Q: What does hybrid DFT (HSE06) give for a B atom occupying a Sb lattice site in rhombohedral Sb₂Te₃ [R-3m]?
A: The dNN(B–Te) at q = 0 is 2.17 angstrom and the Δr(B) from the lattice site, q = 0 is 1.28 angstrom.